Computed values

| Crystal | Symmetry | Method | Result |
|---|---|---|---|
| PaNaKF6 | P-3, No. 147 | r²SCAN | Pa spin moment magnitude (with SOC) 0.75 μB |
| CuLuOS | P4/nmm, No. 129 | r²SCAN | m_h* (ab plane) 0.90 mₑ; c-axis hole effective mass 4.4 mₑ |
| Sr3Co2CmO8 | Cm, No. 8 | r2SCAN+U | Cm local moment m_Cm 6.41 μB |
| Li4InTcO6 | C2 | r²SCAN | net magnetization 0.17 μB/atom |